First-principles data

gaseous TiCl2(NEt2), name: dichloro(diethylamido)titanium
functional: binary-encounter-Bethe (BEB) theory on Hartree-Fock orbitals with an ωB97M-V threshold
remark: not checked against measurements; Hartree-Fock's electronic state may differ from DFT's
total electron-impact ionization cross section Q_ion(8 eV): 0.0158 Å²
total electron-impact ionization cross section Q_ion(10 eV): 0.215 Å²
total electron-impact ionization cross section Q_ion(12 eV): 0.494 Å²
total electron-impact ionization cross section Q_ion(15 eV): 2.38 Å²
total electron-impact ionization cross section Q_ion(20 eV): 7.21 Å²
total electron-impact ionization cross section Q_ion(30 eV): 14.2 Å²

alpha-quartz SiO₂ (space group P3₂21), point defect Au_Si, charge -1
functional: r²SCAN
Bader charge of one Si atom 3.2 Å from the defect center: 3.21 e
Bader charge of one O atom 3.3 Å from the defect center: -1.60 e
Bader charge of one Si atom 3.7 Å from the defect center: 3.21 e
Bader charge of one Si atom 3.8 Å from the defect center: 3.23 e
average Bader charge of 2 O atoms 3.9 Å from the defect center: -1.62 e
Bader charge of one Si atom 4.3 Å from the defect center: 3.22 e

gas-phase dissociation BEtCl2⁻ → BEtCl + Cl⁻
functional: ωB97M-V//ωB97X-D3(BJ)
remark: not checked against measurements; the ion is at best metastable
dissociation energy at 0 K: 1.69 eV

interstitial hydrogen in amorphous gallium zinc oxide (Ga:Zn = 2:1), charge -1, with H bonded to Ga at 1.52 Å, and 2.45 Å from the nearest O
functional: r²SCAN
remark: a learned potential made the glass; this method's wavenumbers just missed their lab check
highest hydrogen mode frequency, harmonic: 2111 cm⁻¹
Bader charge on H: -0.36 e

HfO₂:Y,Ce (P21/c monoclinic), Y on 12.5% and Ce on 6.25% of cation sites, compensating vacancies on 3.12% of O sites, stress-free, one quasi-random Hf26Y4Ce2O62 cell
functional: LDA
remark: not checked against measurements; the polar phase is strongly distorted
relative energy with respect to the ferroelectric Pca2_1 phase: 10.9 meV per formula unit

gas-phase dissociation TeHEt⁺ → TeH + C2H5⁺
functional: ωB97M-V//ωB97X-D3(BJ)
remark: not checked against measurements
dissociation energy at 0 K: 1.88 eV

Hf(OiPr)4 adsorbed on bare W(110), coverage 0.67 per nm², intact
functional: vdW-DF2
d_min(Hf_ads-W_surf): 2.90 Å

splitting of CHOH* into CH* + OH* on the mixed aluminum/rhodium-terminated RhAl(110) surface
functional: rev-vdW-DF2
remark: not checked against measurements
reaction energy relative to isolated adsorbed species, without coadsorbate interactions: -0.53 eV

GaSb, point defect Si_Ga, charge +1
functional: r²SCAN
Si off-centering distance d_off: 0.00 Å

P42/nmc-phase ZrO₂ (tetragonal), clamped to the polar phase's (101) plane at -2% biaxial strain, in its own lowest orientation
functional: r²SCAN
remark: not checked against measurements
theoretical Eg: 4.65 eV

amorphous In-Ga-Zn oxide (In:Ga:Zn = 5:1:3), O atom (neighbours Ga at 1.82 Å (which has 3 O), In at 2.08 Å (5 O), In at 2.19 Å (6 O); 2.92 Å from the defect) at an O vacancy (charge +1; the missing O was bonded to 1 In, 1 Ga and 1 Zn; nearest metals Ga at 1.6 Å, Zn at 1.7 Å, In at 2.3 Å, Zn at 3.4 Å and In at 3.5 Å)
functional: r²SCAN
remark: a learned potential made the glass; it may ionize in a larger cell; this form is never the stable one in HSE06
s-projected atomic spin population (PAW sphere): 0.006 electrons
np↑ − np↓ within the atomic PAW sphere: 0.059 electrons

4H-SiC, point defect As_Si, 4H polytype, charge +1, on the Si site with 4 C at 1.88 to 1.89 Å, atom: C with 3 Si at 1.90 to 1.91 Å and 1 As at 1.92 Å, 1.9 Å from the defect
functional: HSE06 ΔSCF on r2SCAN geometries
remark: such values missed their lab check
C 1s core-level shift relative to the same site in the perfect crystal: 1.12 eV
C 1s XPS chemical shift vs. the mean of all carbon sites in the defect-free crystal: 1.10 eV

gallium-doped wurtzite AlN (66.7% of cation sites), stress-free, one quasi-random Ga32Al16N48 cell, uniform polarization reversal through the layered hexagonal structure
functional: HSE06 on r2SCAN+rVV10 geometries
theoretical Eg (at the transition state): 3.29 eV

gas-phase reaction Si(CH3)3(N(CH3)2) + Si(OH)(OSiH3)3 → Si(CH3)3(OSi(OSiH3)3) + HN(CH3)2, second reactant: a molecular model of a lone silanol; surface modeled: silica
functional: transition-state theory with Eckart tunneling on r2SCAN-D4//ωB97X-D3(BJ)
remark: not checked against measurements
decadic logarithm of the reaction rate constant in cm³ per molecule per second at 100 °C in the high-pressure limit: -21.3
decadic logarithm of the reaction rate constant in cm³ per molecule per second at 200 °C in the high-pressure limit: -20.7
decadic logarithm of the reaction rate constant in cm³ per molecule per second at 300 °C in the high-pressure limit: -20.3
decadic logarithm of the reaction rate constant in cm³ per molecule per second at 400 °C in the high-pressure limit: -19.9

gas-phase reaction BH3(NH2Me) → BH3 + MeNH2
functional: a collision-limit estimate on CCSD(T)//PBE0-D3(BJ)
remark: not checked against measurements
log10 of the upper limit to the high-pressure-limit rate constant (s⁻¹) at 200 °C: 2.7
log10 of the upper limit to the high-pressure-limit rate constant (s⁻¹) at 300 °C: 5.3
log10 of the upper limit to the high-pressure-limit rate constant (s⁻¹) at 400 °C: 7.2

gas-phase dissociation PGMEA⁺ (rearranged) → CH3OCH2C(CH3)OC(O)CH3⁺ + H, parent molecule: 1-methoxy-2-propyl acetate
functional: ωB97M-V//ωB97X-D3(BJ)
remark: not checked against measurements
dissociation energy at 0 K: 1.97 eV

amorphous HfO₂ with 6.7 F/nm², ligand transfer F* + AlCl2(CH3) → Cl* + AlFCl(CH3), which hands Cl to a top Hf atom (originally bonded to 5 F and 1 O), 1.19 nm² cell
functional: ωB97M-V//r2SCAN+rVV10
remark: not checked against measurements; one patch of a glass that a learned potential made; the surface is metastable, as it has a lower form
adsorption energy E_ads prior to reaction, with negative values for exothermic adsorption: -2.18 eV
reaction energy at infinite separation of both reactants and products: -0.01 eV
reaction energy with products still adsorbed, relative to the separated reactants: -1.99 eV
desorption energy of the volatile product: 1.98 eV

diamond-cubic Ge (space group Fd-3m), interstitial Sb, in the lowest form on its migration path
functional: GGA-PBEsol
remark: a rival form or path lies close; the same calculation in r2SCAN missed its lab check
lowest of the three principal elastic dipole components, charge +1, Fermi level pinned to the VBM (positive = lattice dilation): 13.1 eV
elastic dipole tensor, middle principal component, q = +1, EF at VBM, positive if the defect expands the lattice: 13.7 eV
maximum eigenvalue of the elastic dipole tensor Pij for q = +1 and EF = E_VBM (positive = expansive): 16.3 eV

CH₃CH₂CH adsorbate on Ni(111)
functional: rev-vdW-DF2
remark: this method missed its lab check
ΔE_form (ref. CH₄(g) and H₂(g)): 1.86 eV

dissociative attachment process e + TiOCl → Cl⁻ + TiO in the gas phase
functional: B2GP-PLYP-D3(BJ)//ωB97X-D3(BJ)
remark: not checked against measurements
Eth (thermochemical, 0 K): 1.07 eV

gaseous GaF2I⁻, doublet, anion of: difluoroiodogallium
functional: ωB97X-D3(BJ)
center-to-ligand Ga-F separation: 1.818 Å
gallium–iodine distance: 2.629 Å
F–Ga–F valence angle: 106 °
angle subtended at Ga by F and I: 108 °

wurtzite ZnO with Na on 4.17% of the cation sites and B on 4.17% of the cation sites, stress-free, one quasi-random Zn44Na2B2O48 cell, single domain
functional: LDA
remark: the same calculation in r2SCAN+rVV10 missed its lab check
piezoelectric modulus d33: 10.8 pm/V
piezoelectric modulus d31: -5.5 pm/V
piezoelectric modulus d15: -13.3 pm/V
effective piezoelectric coefficient d33,f of a clamped film along c: 5.27 pm/V

reaction 3 Ir(CH2CHCH2)(CO)3(g) + 10 SiH3Cl(g) → Ir3Si5(s) + 3 CH3CHCH2(g) + 5 SiCl2(g) + 9 CO(g) + 27/2 H2(g)
functional: r2SCAN+rVV10//rev-vdW-DF2
remark: this method missed its lab check, putting depositions too far uphill
electronic reaction energy ΔEr: 6.63 eV
ΔG_rxn (200 °C, each gas at 1 bar): -4.94 eV
ΔG_rxn (300 °C, each gas at 1 bar): -7.14 eV
ΔG_rxn (400 °C, each gas at 1 bar): -9.34 eV

Ruddlesden-Popper Ba3Hf2O7, stress-free, space group I4/mmm, the ideal Ruddlesden-Popper cell's axes a ≤ b
functional: GGA-PBEsol
remark: the same calculation in PBEsol on the r2SCAN+rVV10 structure missed its lab check
electronic dielectric constant along a: 4.52
ε∞ (E ∥ b): 4.52
ε^∞_cc: 4.58